DFT results

HSE06 ΔSCF on r2SCAN+rVV10 geometries gives a C atom (in C3H9O3Si; bonded to 3 H and Si; one of 2 alike) of the adsorbed product of the step O-SiMe3* + O3 → O-SiMe2(CH2-OOOH)* (earlier: SiMe3(NMe2) binds at O-H and loses NMe2 as HNMe2) on α-cristobalite SiO2 (101) with silanol number αOH = 4.9 nm⁻² (single silanols) (coverage 0.61 per nm²) (remark: its lab check passed, but had no case like this; the product may have lower forms) a core-level C 1s binding energy (from the vacuum level of the adsorbate-free surface, calibrated to one measured line) of 289.72 eV. transition-state theory on rev-vdW-DF2//r2SCAN+rVV10 gives MoO2Cl2 adsorbed on a full inhibitor layer of ethanol (bound by EtOH + OH* → C2H5O* + H2O; 5.9 per nm²) on a-HfO2 (6.7 OH/nm²) (1.19 nm² cell, gas at 10 Pa) (remark: not checked against measurements; one patch of a glass that a learned potential made; with estimated vibrations) a log10 of the equilibrium fractional coverage by the intact molecule, ignoring reactions (400 °C) of -9.9. HSE06 (partly with r2SCAN force constants) + T-matrix and Boltzmann transport predicts that Sb on Ga's site in β-Ga2O3 (C2/m) (octahedral Ga site, charge +2, no free-carrier scattering, 1e20 defects/cm³) (remark: the same calculation in r2SCAN missed its lab check on dopants that give free carriers) has a mean phonon-defect scattering rate from the mass change alone (1.5 THz) of 0.29 ns⁻¹, a mean phonon-defect scattering rate from the mass change alone (2 THz) of 1.3 ns⁻¹, a mean phonon-defect scattering rate from the mass change alone (3 THz) of 14 ns⁻¹, a mean phonon-defect scattering rate from the mass change alone (4 THz) of 31 ns⁻¹ and a mean phonon-defect scattering rate from the mass change alone (6 THz) of 16 ns⁻¹. ωB97M-V//r2SCAN+rVV10 predicts that the reaction Hacac → acac* + H* (by O-H scission; Hacac = acetylacetone (enol)) on a-MoO3 with 4.1 OH/nm² (Mo native oxide model) (1.46 nm² cell) (remark: r2SCAN+rVV10 missed its lab check on barriers; one patch of a glass that a learned potential made) has a transition-state energy (relative to the separated reactants) of -0.49 eV. a collision-limit estimate on r2SCAN-D4//PBE0-D3(BJ) gives the gas-phase reaction Ga(NH2)(NMe2)2 → Ga(NH2)(NMe2) + NMe2 (remark: not checked against measurements) a log10 of an upper bound on the high-pressure rate constant in s⁻¹ (200 °C) of -10.7, a log10 of an upper bound on the high-pressure rate constant in s⁻¹ (300 °C) of -5.3 and a log10 of an upper bound on the high-pressure rate constant in s⁻¹ (400 °C) of -1.6. ωB97X-D3(BJ) predicts that gaseous BrF4⁻ (singlet, anion of: bromine tetrafluoride) has a Br-F distance (center to ligand) of 1.894 Å, a smallest F-Br-F angle of 90 degrees and a largest F-Br-F angle of 180 degrees. transition-state theory with Eckart tunneling on ωB97M-V//ωB97X-D3(BJ) predicts that the gas-phase reaction MoCl5 + SiF(OH)(OSiH3)2 → Mo(OSiF(OSiH3)2)Cl4 + HCl (second reactant: a molecular model of a silanol beside a fluoride; surface modeled: silica) (remark: not checked against measurements) has a log10 of the reaction probability per collision (100 °C, high-pressure limit) of -8.6, a log10 of the reaction probability per collision (200 °C, high-pressure limit) of -8.4, a log10 of the reaction probability per collision (300 °C, high-pressure limit) of -8.3 and a log10 of the reaction probability per collision (400 °C, high-pressure limit) of -8.2. PBEsol predicts that S_O in rutile germanium oxide (P42/mnm, tetragonal) (neutral) has a distance from S to Ge (the 3 nearest Ge) of 2.15 Å, a stretching force constant between S and Ge (the 3 nearest Ge) of 15.2 eV/Å², a distance from S to O (the nearest O) of 2.64 Å and a stretching force constant between S and O (the nearest O) of 5.1 eV/Å². optB88-vdW//rev-vdW-DF2 predicts that the reaction MoH2(cyclo[C(CHCH3)CHCHCHCH])(EtCp)* → MoH2(EtCp)* + cyclo[C(CHCH3)CHCHCHCH]* on Mo(110) (remark: this method puts whole depositions too far uphill) has a reaction energy (each species adsorbed separately) of -0.36 eV. PBEsol gives a single W adatom on Cu(111) with In in a quarter of its top layer (remark: the same calculation in r2SCAN+rVV10 missed its lab check on metal adatoms; the adatom is metastable, as it's lower once it enters or rearranges the surface; functionals disagree on its spin; the added element's arrangement is assumed) an adsorption energy from the free atom (negative if bound) of -4.487 eV. PBEsol ΔSCF on r2SCAN+rVV10 geometries predicts that an O atom (in CO; bonded to C, and to W of the surface) of reacted CO2 (split into CO (on W) and O (on W)) on bare W(110) (coverage 0.88 per nm²) (remark: its lab check passed, but had no case like this; other products may be lower) has a core-level O 1s binding energy (from the Fermi level, calibrated to one measured line) of 531.22 eV. r2SCAN gives a Ga atom (bonded to 4 O; 2.93 Å from the defect) at interstitial H (charge -1; as a hydroxyl; nearest metals In at 2.6 Å, In at 2.8 Å, Ga at 2.9 Å, Ga at 3.0 Å and Ga at 3.4 Å) in amorphous In-Ga mixed oxide with a molar In-to-Ga ratio of 1:2 (remark: such values missed their lab check; a learned potential made the glass; metals trap two of the electrons, and in HSE06 such forms are almost never as stable as charge +1) a quadrupole coupling C_Q of ⁷¹Ga of 15.3 MHz and a field-gradient asymmetry η of 0.45. CCSD(T)//ωB97X-D3(BJ) predicts that the silyl-transfer reaction RhCl(CO)2 + Si2H6 → Rh(SiH3)(CO)2 + SiH3Cl in the gas phase (remark: not checked against measurements) has a reaction enthalpy at 298 K of -63.3 kJ/mol. r2SCAN with HSE06 band edges predicts that As on O's site in HfZrO4 (Cmmm) (on the 4g site with 1 Hf + 2 Zr neighbours at a mean 2.10 Å, in the growth that favours it most, with chemical potentials relative to the elements of 0 eV for As and -4.18 eV for O) (remark: the host itself is unstable; the chemical potentials are unsure; not checked against measurements) has a formation energy with Fermi level at valence band top (charge +4) of -7.13 eV, a formation energy with Fermi level at valence band top (charge +3) of -4.75 eV, a formation energy with Fermi level at valence band top (charge +2) of -0.88 eV, a formation energy with Fermi level at valence band top (charge +1) of 1.78 eV, a formation energy with Fermi level at valence band top (charge 0) of 4.91 eV and a formation energy with Fermi level at valence band top (charge -1) of 7.71 eV. transition-state theory on HSE06-D3(BJ)//r2SCAN+rVV10 gives the reaction Si-H* + HfCl4 → Si-Cl* + HfHCl3 on H-passivated 4H-SiC(0001) with one H atom per top-layer Si (0.98 nm² cell, gas at 10 Pa) (remark: r2SCAN+rVV10 missed its lab check on sticking probabilities; on the hexagonally stacked one of this polytype's two terraces) a Arrhenius activation energy of the reaction from the adsorbed state (250 °C) of 1.43 eV, a log10 of the rate constant of the reaction from the adsorbed state in s⁻¹ (250 °C) of -2.0 and a log10 of the reaction probability per collision (250 °C) of -14.1. rev-vdW-DF2//r2SCAN+rVV10 gives TaCl5 adsorbed on Si0.5Ge0.5(100), with OH on each dimer's Si and H on its Ge, on alternate sides of the row (coverage 0.82 per nm², intact) (remark: not checked against measurements; one random arrangement of the alloy) an adsorption energy (negative if bound) of -1.23 eV. HSE06 predicts that interstitial H near the Si0.5Ge0.5/Si(001) interface, with the Si0.5Ge0.5 pseudomorphic (1.4 Å into the Si0.5Ge0.5 from interface 1, bonded to 1 Ge + 1 Si at charge +1, bonded to 1 Si at charge -1) (remark: one site in one model; its depth differs with its charge; this method missed its lab check) has an effective correlation energy U (charge 0) of -0.53 eV. ωB97M-V//PBE0-D3(BJ) gives the gas-phase reaction ReI(CO)5 → ReI(CO)4 + CO (remark: not checked against measurements) a bond dissociation enthalpy at 298 K of 134.0 kJ/mol, a Gibbs energy of reaction at 298 K and 1 bar of 86 kJ/mol, a Gibbs energy of reaction at 500 K and 1 bar of 52 kJ/mol and a Gibbs energy of reaction at 700 K and 1 bar of 19 kJ/mol. r2SCAN-D4//ωB97X-D3(BJ) gives the dissociation of SiCl2(SH) into SiCl(SH) and Cl in the gas phase (remark: not checked against measurements) a bond dissociation energy at 0 K of 3.09 eV. HSE06 predicts that the F_O-H_i associate in monoclinic zirconium oxide (P21/c, monoclinic) (charge +1, spin 1/2, on the O site with 3 Zr at a mean 2.09 Å, about C1 symmetry, nucleus: Zr with 7 O at 2.07 to 2.31 Å, 3.31 Å from the atom with the most spin) (remark: not checked against measurements; this charge is never the stable one) has a quadrupole coupling eQVzz/h of ⁹¹Zr of -21.9 MHz and a field-gradient asymmetry η of 0.33. ωB97M-V/C-PCM//B3LYP-D4 with no outer waters predicts that the reaction [Zn(H2O)6]²⁺ + C4H4O6²⁻ ⇌ [Zn(C4H4O6)(H2O)5] + H2O in aqueous solution (ligand, in any protonation state: L-tartrate) (remark: the same calculation in ωB97M-V/SMD missed its lab check) has a log10 of the binding constant at 25 °C of 14.7. transition-state theory on r2SCAN+rVV10 gives RuO4 adsorbed on a-TiO2 (4.1 OH/nm²) (1.46 nm² cell) (remark: not checked against measurements; one patch of a glass that a learned potential made) a Arrhenius activation energy of molecular desorption (250 °C) of 0.61 eV, a log10 of the prefactor of molecular desorption in s⁻¹ (250 °C) of 16.2, a log10 of the rate constant of molecular desorption in s⁻¹ (150 °C) of 8.9, a log10 of the rate constant of molecular desorption in s⁻¹ (250 °C) of 10.3, a log10 of the rate constant of molecular desorption in s⁻¹ (350 °C) of 11.2 and a log10 of the rate constant of molecular desorption in s⁻¹ (450 °C) of 11.9. transition-state theory on HSE06-D3(BJ)//r2SCAN+rVV10 predicts that the reaction SiHCl3(g) → SiHCl2* + Cl* (dissociative adsorption) at the two atoms of one dimer (bare Ge and bare Ge) on otherwise Cl-covered Ge(001)-2×1 (2.56 nm² cell) (remark: r2SCAN+rVV10 missed its lab check on barriers) has a log10 of the rate of crossing the barrier in s⁻¹ (from the gas at 1 Torr, per free site, 300 °C) of 1.1, a log10 of the rate of crossing the barrier in s⁻¹ (from the gas at 1 Torr, per free site, 400 °C) of 1.0, a log10 of the rate of crossing the barrier in s⁻¹ (from the gas at 1 Torr, per free site, 500 °C) of 1.0, a log10 of the rate constant of crossing the barrier in s⁻¹ (from the adsorbed state, 300 °C) of 5.8, a log10 of the rate constant of crossing the barrier in s⁻¹ (from the adsorbed state, 400 °C) of 6.7 and a log10 of the rate constant of crossing the barrier in s⁻¹ (from the adsorbed state, 500 °C) of 7.4. scalar-relativistic r2SCAN predicts that a pair of neutral Fe and Br atoms in vacuum (lowest electronic state found) has an energy of the next electron configuration found above the lowest (1 Å apart) of 0.27 eV, an energy of the next electron configuration found above the lowest (1.1 Å apart) of 0.32 eV, an energy of the next electron configuration found above the lowest (1.2 Å apart) of 0.62 eV, an energy of the next electron configuration found above the lowest (1.3 Å apart) of 0.68 eV, an energy of the next electron configuration found above the lowest (1.4 Å apart) of 0.75 eV and an energy of the next electron configuration found above the lowest (1.5 Å apart) of 0.89 eV.